Computed values

Y4AlS3 (Cmmm) by r2SCAN → main component V_zz of the EFG tensor at Al 2.90 ×10²¹ V/m², quadrupole asymmetry parameter for aluminum 0.14, absolute value of the nuclear quadrupole coupling constant of aluminum 10.3 MHz, highest-frequency Al NQR line 3.08 MHz
Rb2In2B2P4O18H2 (P-1, no. 2) by r2SCAN → VB1–VB2 splitting 0.03 eV
MgNiGe (Pnma) by r2SCAN → average QTAIM atomic volume of Mg 5.9 Å3, average QTAIM atomic volume of Ni 16.5 Å3, average QTAIM atomic volume of Ge 22.5 Å3
Zn5Zr3 (Cmcm, no. 63) by r2SCAN → volume per atom 17 Å³ per atom